Q: What does PBEsol ΔSCF on r2SCAN+rVV10 geometries give for a surface Zn atom (bonded to 3 S, and to Br of the adsorbate; 0.1 Å below the adsorbate-free surface's top heavy atom) beside reacted HBr (split into Br (on Zn) and H (on S)) on bare zinc-blende ZnS(110) (surface concentration Γ = 0.82 nm⁻²) (remark: its lab check passed, but had no case like this; its calibration, in a metal, may not carry over; other products may be lower)?
A: The Zn 2p3/2 BE (vs. E_vac of the adsorbate-free surface, one-point calibration to experiment) is 1026.77 eV.

Q: What does PBEsol ΔSCF on r2SCAN+rVV10 geometries give for a Zn atom (in C2H5Zn; bonded to C, and to 3 Pd of the surface) of the adsorbed product of the step ZnEt2 → ZnEt* + Et* on clean Pd(111) (surface concentration Γ = 0.95 nm⁻²) (remark: its lab check passed, but had no case like this; its calibration, in a metal, may not carry over; the product may have lower forms)?
A: The Zn 2p3/2 BE (vs. EF, one-point calibration to experiment) is 1020.72 eV.

Q: What does r2SCAN ΔSCF on r2SCAN+rVV10 geometries give for a surface Zn atom (bonded to 3 O, and to Br of the adsorbate; level with the adsorbate-free surface's top heavy atom; Zn-O 1.94 to 2.08 Å, Zn-adsorbate Br 2.43 Å) beside reacted HBr (split into Br (on Zn) and H (on O)) on clean wz-ZnO(101̄0) surface (surface concentration Γ = 0.75 nm⁻²) (remark: its lab check passed, but had no case like this; its calibration, in a metal, may not carry over; other products may be lower)?
A: The Zn 2p3/2 BE (vs. E_vac of the adsorbate-free surface, one-point calibration to experiment) is 1026.99 eV.